WO(C6H6)_ads on tungsten (110) by RPBE//rev-vdW-DF2 (remark: the same calculation in rev-vdW-DF2 missed its lab check; an adsorbate's ring lies on the surface, and has nearly left its metal) => ΔE_f [W(s), CH4(g), H2O(g), H2(g) reference] 5.82 eV
4H-silicon carbide in P6_3mc, hexagonal, B–vacancy defect pair (B_C–V_Si), on the hexagonal site of Si and the quasi-cubic site of C, magnetic moment 1 μB at charge 0 and 2 μB at charge -1, metastable configuration at charge 0 by DD-r²SCAN (remark: the same atoms are lower as another defect; may be a broken-symmetry spin state) => ε(0/1-) − E_v 1.26 eV, E_c − ε(0/1-) 2.24 eV
bare (0001) face of beta-Si3N4, N atom (bonded to 2 C and Si, and to Si of the surface; N-C 1.51 to 1.52 Å, N-Si 1.93 Å, N-surface Si 1.86 Å) of intact adsorbed SiH2(NEt2)2, surface concentration Γ = 0.67 nm⁻² by PBEsol ΔSCF on r²SCAN+rVV10 geometries (remark: its lab check passed, but had no case like this; the surface is metastable, as it has a lower form; partly dissociated, with a bond stretched by over 18%; at best metastable, as a reacted form is lower) => N 1s core ionization energy (relative to the vacuum level of the surface with no adsorbate, calibrated using one experimental peak) 405.28 eV, N 1s relative binding energy (substrate line set to zero) 2.47 eV
MgSe4Zn3 in P-43m, cubic, interstitial As atom, ordered alloy by G₀W₀@r²SCAN + r²SCAN relaxation energies (remark: a lower state may be missing; a charge may not be stable; the host's gap may be too narrow; not converged with the cell's size; not checked against measurements) => ε(1+/0) − E_v 2.04 eV, ε(0/1-) − E_v 2.02 eV